First-principles data

orthorhombic Hf4C3O in Cmmm, No. 65 by PBEsol => bulk modulus 250 GPa
rhombohedral CdHg2Zn2S5 in R3m, No. 160 by PBEsol => bulk modulus 65 GPa
NaCl-type aluminum antimonide by PBEsol => bulk modulus 68 GPa; vs lab value: AlSb (zincblende, F-43m): bulk modulus = 58.2 GPa
cubic plutonium monoselenide (PuSe) in Pm-3m, No. 221 by r2SCAN => bulk modulus 79 GPa; vs lab value: PuSe (Fm-3m): bulk modulus = 98 GPa
tetragonal EuLiTeF in P4/nmm, No. 129 by PBEsol => bulk modulus 44 GPa
Cd6BeTe7 in R3m by MACE-MPA-0 (machine-learned potential) => bulk modulus 36 GPa
orthorhombic SrCdGeSe4 in Ama2, No. 40 by PET-OMat-S (machine-learned potential) => bulk modulus 28 GPa
trigonal W2ZrS5Te in P3m1, No. 156 by r²SCAN+D3(BJ) => bulk modulus 52 GPa
tetragonal TiNbSb in I4/mmm, No. 139 by PET-OMat-S (machine-learned potential) => bulk modulus 121 GPa
La4Ag2MgGa in R-3m by PET-OMat-S (machine-learned potential) => bulk modulus 45 GPa
Ni2Cu7 in Immm by PBEsol => bulk modulus 182 GPa
PtPdNi3 in Imm2 by MACE-MPA-0 (machine-learned potential) => bulk modulus 200 GPa
monoclinic ScSbRu2O6 in C2/m, No. 12 by MACE-MPA-0 (machine-learned potential) => bulk modulus 186 GPa
monoclinic Co2PdNi3 in P2/m, No. 10 by MACE-MPA-0 (machine-learned potential) => bulk modulus 201 GPa
rhombohedral HfSeHBr in R3m, No. 160 by vdW-DF2 => bulk modulus 36 GPa
orthorhombic MnRh5Ga6 in Immm, No. 71 by PET-OMat-S (machine-learned potential) => bulk modulus 178 GPa